Formula, Symmetry, System, Theory, Remark, Formation energy [eV/atom]
Sr2LaO3F, P4/nmm, -, optPBE-vdW, doubtful: it includes the strain energy of another functional's geometry, -3.24
Pd7PbP2, I4/mmm, -, r2SCAN+SOC, doubtful: it includes the strain energy of another functional's geometry, -0.45
MgTl2Se4, P-42m, -, MS-B86bl, -, -0.45
Mg3Lu4Al, P4/mmm, -, SevenNet-0 (machine-learned potential), -, -0.13
Co3P2O8, P-1, -, DFT-PBEsol, -, -1.50
B4P3As, P3m1, -, DFT-PBEsol, -, -0.31
BaIn2O4, I4/mmm, -, MACE-MPA-0+D3(BJ) (machine-learned potential), -, -1.95
V7Pt, I4/mmm, -, DFT-PBEsol, -, -0.25
Cd3Hg2ZnS6, P3m1, -, DFT-HSE06, -, -0.58
SrMgSi4, P6/mmm, -, DFT-HSE06, doubtful: it includes the strain energy of another functional's geometry, -0.02
SrAuBi, R3m, -, TM, doubtful: it includes the strain energy of another functional's geometry, -0.62
KUCuS3, Cmcm, -, DFT-PBEsol, -, -1.18
Ba2TiNbO6, P4/mmm, -, DFT-PBEsol, -, -3.15
Ti2Rh2CoCuAl2, P-4m2, -, DFT-HSE06, -, -0.88
InGaSeTe, P-6m2, -, DFT (LDA), -, -0.35
RhRu4Ni3, P2/m, -, DFT-HSE06, -, 0.26
Sn2SSe, P4/mmm, -, AM05, -, -0.39
ScPd2Sb, Immm, -, RPA@r2SCAN, -, -0.91
Y2Nb2SiO9, C2/m, -, SevenNet-0 (machine-learned potential), -, -2.92
Cs3RbSe2, P-4m2, -, optB88-vdW, -, -1.18
Sn4CdSe2Te3, R3m, -, DFT-HSE06, -, -0.35
Pb2CdSnSe2S2, Pm, -, SOGGA11, -, -0.46
MgGe2I6, C2/m, -, rev-vdW-DF2, -, -0.89
Cd2Zn3SSe4, R3m, -, r2SCAN+D3(BJ), doubtful: it includes the strain energy of another functional's geometry, -0.79
Ba2Au2STeF2, P4mm, -, DFT (LDA), doubtful: it includes the strain energy of another functional's geometry, -2.07
Ba4Bi2O, I4mm, -, rSCAN, doubtful: it includes the strain energy of another functional's geometry, -1.65
YPtSiGe, Amm2, -, DFT-PBEsol, -, -0.93
YRu4Si6, I-42m, -, DFT-PBEsol, -, -0.61
Pb2SnZr3O9, P4/mmm, -, r2SCAN+rVV10, doubtful: it includes the strain energy of another functional's geometry, -2.70
AgCuHgGeTe4, C2, C2 order, DFT-PBEsol, -, -0.01
AlMoIrRh, Pmmm, -, DFT-r2SCAN, -, -0.31
Rb2SnSb2, Ibam, -, DFT-PBEsol, -, -0.34